Simulation summary

| Crystal | Symmetry | System | Theory | D(E) averaged from about 0.4 eV below to about 0.4 eV above E$_F$ [states/eV per atom] |
|---|---|---|---|---|
| Al$_2$GaY$_8$ | P-1 | neutral Al vacancy (V$_{Al}$), 33-atom cell | DFT-PBEsol | 1.150 |
| MnNi3S4 | P-43m | Sb substituting for Mn, 1 in 4 | DFT (LDA) | 0.737 |